trilithium antimonide (Li3Sb) (Fm-3m); PBEsol; calculated band gap Eg: 0.73 eV; vs measured: band gap = 1.25 eV (β)
TaMo7 (P2/m); PBEsol; calculated band gap Eg: 0.00 eV